According to HSE06, a Cu atom occupying a Ge lattice site (Cu_{Ge}) in GeAs2Te4 (R-3m) (1 in every 4 substituted) (remark: doubtful: it includes the strain energy of another functional's geometry) has a substitution energy of 0.28 eV.